{"formula": "Ni3N", "sg": "P6322", "xc": "r2SCAN", "enthalpy of formation [eV per atom]": 0.03}